Task: estimate the r2SCAN, with a core hole result for Cd5Te4Cl2 in C2/c (element: Cd).
Answer: site-averaged cadmium 3d5/2 XPS binding energy calculated with a core hole 404.60 eV and maximum Cd 3d5/2 BE difference between sites 0.24 eV